Simulation summary

r2SCAN run on Sc4AuAl12 (space group Im-3m) finished: EFG Vzz (Sc) = 3.09 ×10²¹ V/m², electric field gradient asymmetry η at the scandium nucleus = 0.00, magnitude of e²qQ/h at the Sc site = 16.4 MHz, highest ν_NQR(Sc) = 3.52 MHz, EFG Vzz (Au) = 0.00 ×10²¹ V/m²
r2SCAN+rVV10 run on Y6BiAs4 (space group Cmcm) finished: EFG Vzz (Bi) = -26.3 ×10²¹ V/m², electric field gradient asymmetry η at the bismuth nucleus = 0.76, magnitude of e²qQ/h at the Bi site = 269 MHz, highest ν_NQR(Bi) = 42.6 MHz